First-principles data

Crystal & Case & Method & Remark & Result \\
\hline
Rh(111)-supported W5 cluster & best structure from the search, no reaction with the substrate & RPBE & the same calculation in r2SCAN+rVV10 missed its lab check; rests on an intact structure that is metastable against reacting with the surface & per-atom dissociation energy of the supported cluster into isolated adatoms 0.34 eV; E$_{detach}$ (one atom to an isolated adatom) 0.58 eV; excess energy per atom relative to the bulk metal 1.41 eV; per-atom atomisation energy of the adsorbed cluster into gas-phase atoms, leaving the clean slab 6.25 eV; ΔE of fission into supported clusters of size 3 and 2 1.29 eV \\
In_3 cluster on 1L-WSe$_2$ & best structure from the search, no reaction with the substrate & PBEsol & the same calculation in r2SCAN+rVV10 missed its lab check & per-atom dissociation energy of the supported cluster into isolated adatoms 0.50 eV; E$_{detach}$ (one atom to an isolated adatom) 0.93 eV; per-atom atomisation energy of the adsorbed cluster into gas-phase atoms, leaving the clean slab 1.47 eV \\
a 3-atom Rh cluster on fluorinated α-Al2O3(0001), with 15.3 bridging F per nm² & lowest form found, unreacted with the surface & rev-vdW-DF2 & the same calculation in r2SCAN+rVV10 missed its lab check & per-atom dissociation energy of the supported cluster into isolated adatoms 2.31 eV; E$_{detach}$ (one atom to an isolated adatom) 3.51 eV; excess energy per atom relative to the bulk metal 3.68 eV; per-atom atomisation energy of the adsorbed cluster into gas-phase atoms, leaving the clean slab 2.43 eV \\
W_5 on TiN(111) with the next N plane completely substituted by F & best structure from the search, no reaction with the substrate & RPBE & the same calculation in r2SCAN+rVV10 missed its lab check; a larger cell may hold a lower, longer shape; rests on an intact structure that is metastable against reacting with the surface; a cluster changed between flat and heaped in this method; an idealized termination & per-atom dissociation energy of the supported cluster into isolated adatoms 4.08 eV; E$_{detach}$ (one atom to an isolated adatom) 6.06 eV; excess energy per atom relative to the bulk metal 3.54 eV; per-atom atomisation energy of the adsorbed cluster into gas-phase atoms, leaving the clean slab 4.12 eV; ΔE of fission into supported clusters of size 3 and 2 6.69 eV \\
a 3-atom Mg cluster on W(110) & lowest form found, unreacted with the surface & PBEsol & the same calculation in r2SCAN+rVV10 missed its lab check; a much lower form may have been missed & per-atom dissociation energy of the supported cluster into isolated adatoms 0.05 eV; E$_{detach}$ (one atom to an isolated adatom) 0.10 eV; excess energy per atom relative to the bulk metal -0.61 eV; per-atom atomisation energy of the adsorbed cluster into gas-phase atoms, leaving the clean slab 2.32 eV \\
adsorbed titanium cluster of 5 atoms on the clean Ta-terminated θ-TaN(0001) surface & best structure from the search, no reaction with the substrate & RPBE & the same calculation in r2SCAN+rVV10 missed its lab check; a cluster changed between flat and heaped in this method & per-atom dissociation energy of the supported cluster into isolated adatoms 0.04 eV; E$_{detach}$ (one atom to an isolated adatom) 0.13 eV; excess energy per atom relative to the bulk metal -0.09 eV; per-atom atomisation energy of the adsorbed cluster into gas-phase atoms, leaving the clean slab 4.90 eV; ΔE of fission into supported clusters of size 3 and 2 0.10 eV \\
a 3-atom Mn cluster on Cu(111) & lowest form found, unreacted with the surface & PBEsol & the same calculation in r2SCAN+rVV10 missed its lab check & per-atom dissociation energy of the supported cluster into isolated adatoms 0.25 eV; E$_{detach}$ (one atom to an isolated adatom) 0.64 eV; per-atom atomisation energy of the adsorbed cluster into gas-phase atoms, leaving the clean slab 3.10 eV \\
a 6-atom W cluster on α-cristobalite SiO2(101) with 4.9 F per nm² & lowest form found, unreacted with the surface & r2SCAN+rVV10 & this method missed its lab check; rests on an intact structure that is metastable against reacting with the surface & per-atom dissociation energy of the supported cluster into isolated adatoms 4.39 eV; E$_{detach}$ (one atom to an isolated adatom) 5.66 eV; excess energy per atom relative to the bulk metal 3.70 eV; per-atom atomisation energy of the adsorbed cluster into gas-phase atoms, leaving the clean slab 4.65 eV; ΔE of fission into supported clusters of size 3 and 3 8.57 eV \\
Ti(0001)-supported Co2 cluster & best structure from the search, no reaction with the substrate & r2SCAN+rVV10 & this method missed its lab check; the slab's magnetism may be an artefact; its magnetic state differs between methods & per-atom dissociation energy of the supported cluster into isolated adatoms 0.23 eV; E$_{detach}$ (one atom to an isolated adatom) 0.46 eV; per-atom atomisation energy of the adsorbed cluster into gas-phase atoms, leaving the clean slab 4.39 eV \\
2-atom Bi cluster on single-layer hexagonal BN & best structure from the search, no reaction with the substrate & rev-vdW-DF2 & the same calculation in r2SCAN+rVV10 missed its lab check & per-atom dissociation energy of the supported cluster into isolated adatoms 1.45 eV; E$_{detach}$ (one atom to an isolated adatom) 2.91 eV; per-atom atomisation energy of the adsorbed cluster into gas-phase atoms, leaving the clean slab 1.64 eV \\
cluster of 6 Ni atoms on the clean β-Si$_3$N$_4$(0001) surface & best structure from the search, no reaction with the substrate & r2SCAN+rVV10 & this method missed its lab check; the surface is metastable, as it has a lower form & per-atom dissociation energy of the supported cluster into isolated adatoms 0.04 eV; E$_{detach}$ (one atom to an isolated adatom) 0.06 eV; excess energy per atom relative to the bulk metal 0.35 eV; per-atom atomisation energy of the adsorbed cluster into gas-phase atoms, leaving the clean slab 4.50 eV; ΔE of fission into supported clusters of size 4 and 2 -0.45 eV; ΔE of fission into supported clusters of size 3 and 3 -0.50 eV \\
Pt(111)-supported W3 cluster & best structure from the search, no reaction with the substrate & PBEsol & the same calculation in r2SCAN+rVV10 missed its lab check & per-atom dissociation energy of the supported cluster into isolated adatoms 0.41 eV; E$_{detach}$ (one atom to an isolated adatom) 1.31 eV; excess energy per atom relative to the bulk metal 1.68 eV; per-atom atomisation energy of the adsorbed cluster into gas-phase atoms, leaving the clean slab 7.47 eV \\
a 5-atom Pt cluster on monolayer WS2 & lowest form found, unreacted with the surface & r2SCAN+rVV10 & this method missed its lab check & per-atom dissociation energy of the supported cluster into isolated adatoms 1.19 eV; E$_{detach}$ (one atom to an isolated adatom) 1.35 eV; excess energy per atom relative to the bulk metal 2.13 eV; per-atom atomisation energy of the adsorbed cluster into gas-phase atoms, leaving the clean slab 3.98 eV; ΔE of fission into supported clusters of size 3 and 2 3.03 eV \\
a 3-atom In cluster on Si(100)-(2×1), with one H on each dimer atom & lowest form found, unreacted with the surface & PBEsol & the same calculation in r2SCAN+rVV10 missed its lab check; rests on an intact structure that is metastable against reacting with the surface; the flat form isn't level & per-atom dissociation energy of the supported cluster into isolated adatoms 0.23 eV; E$_{detach}$ (one atom to an isolated adatom) 0.51 eV; per-atom atomisation energy of the adsorbed cluster into gas-phase atoms, leaving the clean slab 1.68 eV \\
W_6 cluster on 1L-MoS$_2$ & best structure from the search, no reaction with the substrate & PBEsol & the same calculation in r2SCAN+rVV10 missed its lab check; rests on an intact structure that is metastable against reacting with the surface & per-atom dissociation energy of the supported cluster into isolated adatoms 3.55 eV; E$_{detach}$ (one atom to an isolated adatom) 5.01 eV; excess energy per atom relative to the bulk metal 3.04 eV; per-atom atomisation energy of the adsorbed cluster into gas-phase atoms, leaving the clean slab 6.10 eV; ΔE of fission into supported clusters of size 3 and 3 7.64 eV \\
Bi_5 on graphene & best structure from the search, no reaction with the substrate & r2SCAN+rVV10 & this method missed its lab check & per-atom dissociation energy of the supported cluster into isolated adatoms 1.78 eV; E$_{detach}$ (one atom to an isolated adatom) 1.25 eV; per-atom atomisation energy of the adsorbed cluster into gas-phase atoms, leaving the clean slab 1.96 eV; ΔE of fission into supported clusters of size 3 and 2 2.30 eV \\